Computed values

r2SCAN+rVV10 run on chlorinated (-111) surface of monoclinic HfO2 with terminal and bridging Cl coverages of 2.3 and 6.9 nm⁻², respectively, aniline adsorbed, cell footprint 1.31 nm² (remark: includes the strain of a crowded layer) finished: shortest distance from the molecule's N to the surface's Hf = 3.46 Å, net Bader charge of the adsorbed molecule = 0.07 e